Simulation summary

triclinic KO$_{4}$Se [P-1, #2] (+1.5% uniaxial strain along [100]) was studied in DFT-HSE06, where its calculated min. direct gap equals 5.702 eV, its elastic strain energy equals 0.125 meV atom⁻¹ and its axial stress under uniaxial loading (tensile positive) equals 0.241 GPa.